Calculations on the reaction Si-N + CH3OH → Si-OCH3 + H-N of one molecule with one Si-N bond in hydrogenated amorphous silicon carbonitride (a-SiCN:H, 39 at.% H, Si36N22C28H54 cell) (one Si–N bond (1.77 Å) selected for a low-lying TS, with 2 N and 2 C on the attacked Si, and 1 H and 2 Si on the leaving N, whose other bonds make angles of 116° and 118° with it) with transition-state theory on r2SCAN+rVV10 (remark: not checked against measurements; the glass is a bond-switching model; the attacked bond doesn't fully break; no tunnelling or back reaction) yield a log10 of the prefactor in s⁻¹ (including the zero-point term, 900 °C) of 11.6.
Calculations on the reaction Si-CH3 + H2S → Si-SH + CH4 of one molecule with one Si-CH3 bond in OSG (SiCOH) with two methyl groups per three Si atoms (modeled as Si27C18O45H54) (one bond chosen as representative, 1.85 Å long, coordination 3 O + 1 C at the attacked Si and 3 H + 1 Si at the leaving C, angles to the bond at that C 108°, 112°, 113°) with transition-state theory on r2SCAN+rVV10 (remark: not checked against measurements; the glass is a bond-switching model; no tunnelling or back reaction) yield a log10 of the prefactor in s⁻¹ (including the zero-point term, 900 °C) of 11.7.
With transition-state theory on r2SCAN+rVV10, we obtain for the reaction Si-CH3 + H2 → Si-H + CH4 of one molecule with one Si-CH3 bond in hydrogenated amorphous silicon carbide (SiC:H) with 42% H (modelled as Si40C44H60) (at one 1.88 Å bond picked as typical, with the attacked Si bonded to 4 C, and the leaving C to 3 H and 1 Si at angles of 109°, 112° and 113° to the bond) (remark: not checked against measurements; the glass is a bond-switching model; other bonds change too; no tunnelling or back reaction) a log10 of the prefactor in s⁻¹ (including the zero-point term, 900 °C) of 11.5.
With transition-state theory on r2SCAN+rVV10, we obtain for the reaction Si-C + H2 → Si-H + H-C of one molecule with one Si-C bond in amorphous SiBCN network in which 8% of the atoms are hydrogen (simulation cell Si28B24N54C8H10) (one bond picked for low TS energy, r = 1.82 Å, attacked Si coordination: 3 N + 1 C, leaving C coordination: 1 B + 2 Si (106°, 133° to the bond)) (remark: not checked against measurements; the glass is a bond-switching model; other bonds change too; the attacked bond doesn't fully break; no tunnelling or back reaction) a log10 of the prefactor in s⁻¹ (including the zero-point term, 25 °C) of 11.6, a log10 of the prefactor in s⁻¹ (including the zero-point term, 400 °C) of 11.0 and a log10 of the prefactor in s⁻¹ (including the zero-point term, 900 °C) of 10.7.